Calculated properties

We ran PBEsol ΔSCF on r2SCAN+rVV10 geometries on the fluorinated (110) face of rutile-phase SnO<sub>2</sub> carrying 4.7 terminal and 4.7 bridging fluorine atoms per square nanometer (remark: its lab check passed, but had no case like this) and found that its O 1s core-level binding energy of an interior atom about 7 Å below the surface (relative to vacuum, calibrated against one experimental peak) is 538.52 eV.